DFT results

At the DFT-PBE level, Bi2Pb2TmNa3 [Fmmm] (remark: 4f moments left out) shows a total magnetic moment per atom of 0.00 μ_B/atom. According to DFT-r2SCAN, In5RhNp [P4/mmm] has a total magnetic moment per atom of 0.00 μ_B/atom. At the DFT-r2SCAN level, PbRa3O [Pm-3m] shows a V/N of 36.6 Å³ per atom. At the r²SCAN+U level, UO2 [Fm-3m] shows a total magnetic moment per atom of 0.00 μ_B/atom. According to DFT-PBE, SrBaSb2As [Fmmm] has a V/N of 33.4 Å³ per atom. According to r²SCAN+U fit to orders, NiRbF4 [P4/mbm] has a θCW (fit to energies of magnetic configurations) of -93 K. According to r²SCAN+D4, Bi2Ge2Se5 [P-3m1] has a D_calc of 6.69 g/cm3 and an E_compound − E_competing phases of 45 meV/atom. According to DFT-r2SCAN, Mn2FeGeO8H [Pm] has a V/N of 8.9 Å³ per atom. According to DFT-PBE, NaF3 [R-3m] has a calculated smallest direct band-gap energy Eg,dir of 2.34 eV. At the r²SCAN+D4 level, LuTeF7 [Cmme] shows a total magnetic moment per atom of 0.00 μ_B/atom. At the DFT-r2SCAN level, CuSrSi2O6 [I4/m] shows a D_calc of 3.78 g/cm3, an E_compound − E_competing phases of 31 meV/atom and a cohesive energy per atom of 5.87 eV atom⁻¹. According to DFT-r2SCAN, Ti4Nb9 [I4/m] has a V/N of 17.8 Å³ per atom.